Computed values

r²SCAN predicts that cubic TiFeRhGa (F-43m) has a 1D u_rms(Ti) at 298 K of 0.059 angstrom, a 1D u_rms(Fe) at 298 K of 0.060 angstrom, a 1D u_rms(Rh) at 298 K of 0.056 angstrom and a 1D u_rms(Ga) at 298 K of 0.063 angstrom. r²SCAN predicts that hexagonal AcHS (P63/mmc) has a 1D u_rms(Ac) at 298 K of 0.073 angstrom, a 1D u_rms(H) at 298 K of 0.153 angstrom and a 1D u_rms(S) at 298 K of 0.088 angstrom. r²SCAN predicts that orthorhombic TiCoP (Pnma) has a 1D u_rms(Ti) at 298 K of 0.057 angstrom, a 1D u_rms(Co) at 298 K of 0.057 angstrom and a 1D u_rms(P) at 298 K of 0.056 angstrom. r²SCAN gives monoclinic KLaP2S6 (P21/c) a 1D u_rms(K) at 298 K of 0.160 angstrom, a 1D u_rms(La) at 298 K of 0.107 angstrom, a 1D u_rms(P) at 298 K of 0.104 angstrom and a 1D u_rms(S) at 298 K of 0.123 angstrom. r²SCAN+rVV10 predicts that orthorhombic BaCaZnSb2 (Cmc21) has a 1D u_rms(Ba) at 298 K of 0.116 angstrom, a 1D u_rms(Ca) at 298 K of 0.106 angstrom, a 1D u_rms(Zn) at 298 K of 0.118 angstrom and a 1D u_rms(Sb) at 298 K of 0.098 angstrom. r²SCAN gives monoclinic InGa2AlO6 (C2/c) a 1D u_rms(In) at 298 K of 0.065 angstrom, a 1D u_rms(Ga) at 298 K of 0.063 angstrom, a 1D u_rms(Al) at 298 K of 0.065 angstrom and a 1D u_rms(O) at 298 K of 0.073 angstrom. r²SCAN gives Heusler Ni2ZrIn (Fm-3m) a 1D u_rms(Ni) at 298 K of 0.107 angstrom, a 1D u_rms(Zr) at 298 K of 0.073 angstrom and a 1D u_rms(In) at 298 K of 0.078 angstrom. r²SCAN predicts that orthorhombic RbSr4(BO3)3 (Ama2) has a 1D u_rms(Rb) at 298 K of 0.112 angstrom, a 1D u_rms(Sr) at 298 K of 0.082 angstrom, a 1D u_rms(B) at 298 K of 0.079 angstrom and a 1D u_rms(O) at 298 K of 0.097 angstrom. r²SCAN+rVV10 predicts that tetragonal AgAl5Te8 (P-42m) has a 1D u_rms(Ag) at 298 K of 0.162 angstrom, a 1D u_rms(Al) at 298 K of 0.115 angstrom and a 1D u_rms(Te) at 298 K of 0.116 angstrom. r²SCAN gives monoclinic disodium phosphate (P21/c) a 1D u_rms(Na) at 298 K of 0.131 angstrom, a 1D u_rms(H) at 298 K of 0.152 angstrom, a 1D u_rms(P) at 298 K of 0.089 angstrom and a 1D u_rms(O) at 298 K of 0.119 angstrom. r²SCAN predicts that ilmenite-type zinc metatitanate (R-3) has a 1D u_rms(Zn) at 298 K of 0.081 angstrom, a 1D u_rms(Ti) at 298 K of 0.067 angstrom and a 1D u_rms(O) at 298 K of 0.076 angstrom. r²SCAN predicts that monoclinic yttrium pentaphosphate (C2/c) has a 1D u_rms(Y) at 298 K of 0.073 angstrom, a 1D u_rms(P) at 298 K of 0.078 angstrom and a 1D u_rms(O) at 298 K of 0.109 angstrom.